Calculated properties

At the r2SCAN level, As7 Bi1 Ga8 [F4̄3m] shows a formation energy from the elements of -0.36 eV per atom. According to r2SCAN, rock-salt MgSe [Fm-3m] has a formation energy from the elements of -1.46 eV per atom. In the lab, it shows a formation enthalpy of -272.3 kJ/mol, or -1.411 eV/atom (rocksalt, 298 K). According to r2SCAN+rVV10, Si1 Te1 [Cmc2₁] has a formation energy from the elements of -0.02 eV per atom. According to r2SCAN, Co6 Fe1 Ga3 [P2₁/m] has a formation energy from the elements of -0.15 eV per atom. According to r2SCAN, Hf1 O12 Rb2 Te3 [R3̄m] has a formation energy from the elements of -1.78 eV per atom. At the r2SCAN level, SrAs2O6 [P-31m] shows a formation energy from the elements of -1.93 eV per atom. According to r2SCAN, ordered LiTa₀.₇₅Nb₀.₂₅O₃ [R3] has a formation energy from the elements of -2.91 eV per atom. According to r2SCAN+rVV10, Ba1 Cd1 S2 [Pnma] has a formation energy from the elements of -1.63 eV per atom. At the r2SCAN level, C1 Ga1 V3 [Cmcm] shows a formation energy from the elements of -0.49 eV per atom. At the r2SCAN level, Ir1 N1 Zr3 [Cmcm] shows a formation energy from the elements of -1.27 eV per atom. According to r2SCAN, Sb1 Ti2 Zr1 [Cmcm] has a formation energy from the elements of -0.58 eV per atom. According to r2SCAN+rVV10, Ge1 Sc5 Te4 [I4/m] has a formation energy from the elements of -1.29 eV per atom. At the r2SCAN level, L12 Fe₃Ga [Pm3̄m] shows a formation energy from the elements of -0.13 eV per atom. According to r2SCAN, CaAgSi2 [Cmcm] has a formation energy from the elements of -0.35 eV per atom. According to PBEsol, orthorhombic Cr₂B has a formation energy from the elements of -0.42 eV per atom. According to r2SCAN, C3 Fe2 Y2 [C2/m] has a formation energy from the elements of -0.23 eV per atom.